CaZn (Pm-3m) | r2SCAN-L | density of states within about 0.2 eV of the Fermi level: 0.669 states/eV per atom | mean Fermi velocity: 6.467 10⁵ m/s
NNi₈ (111) (Fm-3m), 12.3 Å film | HSE06 | magnetic moment: 0.67 μB/atom